Computed values

Crystal	Space group	System	Method	Remark	Result
Sc₂In₂S(112̄0) surface	R3̄m, no. 166	slab thickness = 8.7 Å	DFT-HSE06	-	mean density of states in a window of roughly ±0.2 eV centred on EF 0.531 states/eV per atom
WRhPtNi	I4̄m2, no. 119	-	vdW-DF	-	mean density of states in a window of roughly ±0.2 eV centred on EF 0.662 states/eV per atom; mean carrier speed at the Fermi energy 3.961 10⁵ m/s
La₅Pt₂(001) surface	C2/c, no. 15	slab thickness = 7.2 Å	SG4	-	mean density of states in a window of roughly ±0.2 eV centred on EF 1.225 states/eV per atom
SrCu(112̄0) surface	R3̄m, no. 166	slab thickness = 6.4 Å	r2SCAN+SOC	-	mean density of states in a window of roughly ±0.2 eV centred on EF 0.580 states/eV per atom
BaInP(100) surface	Pnma, no. 62	slab thickness = 15.2 Å	r2SCAN+SOC	-	mean density of states in a window of roughly ±0.2 eV centred on EF 0.390 states/eV per atom
SrCd2Ge2	I4/mmm	-	DFT-HSE06	-	mean density of states in a window of roughly ±0.2 eV centred on EF 0.339 states/eV per atom
MgScCu₂Ga₂(112̄0) surface	P3̄m1, no. 164	slab thickness = 10.6 Å	DFT (LDA)	-	mean density of states in a window of roughly ±0.2 eV centred on EF 0.495 states/eV per atom
Sc2ZrIn	I4/mmm	(100) surface, 13.1 Å film	DFT-HSE06	-	mean density of states in a window of roughly ±0.2 eV centred on EF 1.232 states/eV per atom
TiV₄Cr(010) surface	C2/m, no. 12	slab thickness = 8.3 Å	DFT-r2SCAN	-	mean density of states in a window of roughly ±0.2 eV centred on EF 1.231 states/eV per atom
Y₄ScSe₄(110) surface	I4/m, no. 87	slab thickness = 18.5 Å	vdW-DF-cx	-	mean density of states in a window of roughly ±0.2 eV centred on EF 0.791 states/eV per atom
Mg3Y3Pd2Au	P-62m	(10-10) surface, 6.4 Å film	DFT-r2SCAN	-	mean density of states in a window of roughly ±0.2 eV centred on EF 0.806 states/eV per atom
MoIrAl	-	(001)-oriented film, thickness ≈ 11 Å, indexed as {10-10} in the underlying hexagonal cell, Cu substituted for the outermost Al	DFT-HSE06	-	mean density of states in a window of roughly ±0.2 eV centred on EF 0.588 states/eV per atom
Ti₂VIr₃(110) surface	P4/mmm, no. 123	slab thickness = 8.0 Å	DFT (LDA)	-	mean density of states in a window of roughly ±0.2 eV centred on EF 0.991 states/eV per atom
Ta2CN	P-6m2	(11-20) surface, 5.9 Å film	DFT-r2SCAN	-	mean density of states in a window of roughly ±0.2 eV centred on EF 0.545 states/eV per atom
1T'-MoTe₂	-	two-dimensional crystal, 1L	mTASK	doubtful: the average over energy may be far from the value at the Fermi level itself, and can even change the other way	mean density of states in a window of roughly ±0.2 eV centred on EF 0.144 states/eV per atom
Sc₃RuCo₂Sn₃	P6̄2m, no. 189	-	DFT-HSE06	-	mean density of states in a window of roughly ±0.2 eV centred on EF 0.424 states/eV per atom; near-EF spin polarization -37.73 %
Ta₈Pt(100) surface	I4/mmm, no. 139	slab thickness = 19.2 Å	HSE12s	-	mean density of states in a window of roughly ±0.2 eV centred on EF 0.707 states/eV per atom
CoNi₂Ga₃	P4/mmm, no. 123	-	DFT-PBEsol	-	mean density of states in a window of roughly ±0.2 eV centred on EF 0.544 states/eV per atom; GH 56.39 GPa; polycrystalline Young's modulus (Hill) 153.5 GPa; single-crystal elastic constant C11 225.2 GPa; single-crystal elastic constant C12 157.8 GPa; single-crystal elastic constant C13 172.9 GPa
CaPtGe(001) surface	P2₁/c, no. 14	slab thickness = 7.0 Å	HISS	-	mean density of states in a window of roughly ±0.2 eV centred on EF 0.438 states/eV per atom
IrCoGe2	Fm-3m	(110) surface, 8.5 Å film	DFT-HSE06	-	mean density of states in a window of roughly ±0.2 eV centred on EF 0.357 states/eV per atom; largest local magnetic moment (spin contribution) 1.848 μ_B
HfZrCuSi4	-	(001) film, about 7 Å thick (on the ordered crystal's own axes), with Ag for the outermost Cu	HISS	-	mean density of states in a window of roughly ±0.2 eV centred on EF 0.230 states/eV per atom
SrMg₂InGe(100) surface	I4mm, no. 107	slab thickness = 9.1 Å	DFT (LDA)	doubtful	mean density of states in a window of roughly ±0.2 eV centred on EF 0.416 states/eV per atom
MgRuNiGa	F-43m	(110) surface, 6.3 Å film	optB86b-vdW	-	mean density of states in a window of roughly ±0.2 eV centred on EF 0.882 states/eV per atom
YGa₆(101) surface	P4/nbm, no. 125	slab thickness = 9.2 Å	DFT-PBEsol	-	mean density of states in a window of roughly ±0.2 eV centred on EF 0.425 states/eV per atom